First-principles data

crystal, space group, system, method, result
AlB₇N₈, "Fmm2, #42", P = 2 GPa, r2SCAN+D3(BJ), cell length a 5.163 Å; b lattice parameter 12.37 Å; cell length c 8.942 Å; calculated density 2.498 g/cm^3; average distance from each atom to its closest neighbor 1.468 Å; minimum first-shell distance around Al 1.648 Å
ErCo₉Ge₂, "I4₁/amd, #141", -, DFT (PBE), average volume per atom 12.6 Å^3/atom